First-principles data

Compound	Space group	System	Method	Remark	Single-spin-channel residual resistivity ρ0 (spin parallel to the initial magnetisation) [micro-ohm cm]	Spin-down residual resistivity (spin antiparallel to the initial moments) [micro-ohm cm]
Co2Si (dicobalt silicide)	Pnma, no. 62	randomly distributed Co_Si substitutional defects, 12.0 per 100 lattice sites, or 36% of the Si sites, begun with parallel moments, atoms at rest, averaged over directions	LDA + Kubo-Greenwood on PBEsol geometries	may be somewhat high, as the method gives the perfect crystal a resistivity too; unreliable and perhaps mostly an artifact, as the method gives even the perfect crystal a sizable resistivity; the host has few or slow carriers, so it may be off severalfold; functionals differ widely on it; any ferromagnetism of this host is weak, and may not be real	130	330
FeSi2	P4/mmm	randomly placed Si atoms on Fe sites, 6.2 per 100 lattice sites, or 19% of the Fe sites, begun with parallel moments, atoms at rest, averaged over directions	r²SCAN + Kubo-Greenwood on PBEsol geometries	the true value may be far higher, owing to localization; the host has few or slow carriers, so it may be off severalfold; some moments ended antiparallel, which may not be the lowest order; a cell changed shape, which a film might not allow; this functional tends to overestimate metals' moments	510	1000
CoAl (cobalt monoaluminide)	Pm-3m, no. 221	randomly distributed Al vacancies, 2.8 per 100 lattice sites, or 6% of the Al sites, begun with parallel moments, atoms at rest, averaged over directions	r²SCAN + Kubo-Greenwood on PBEsol geometries	the extrapolation to zero broadening is over 20% unsure; this functional tends to overestimate metals' moments	64	65
Al3Ti (titanium trialuminide)	I4/mmm, no. 139	disorder due to antisite defects, D022 structure, long-range order parameter 0.75, where 1 is ordered and 0 random, begun with parallel moments, atoms at rest, averaged over directions	PBEsol + Kubo-Greenwood	not checked against measurements; relaxed without spin	320	320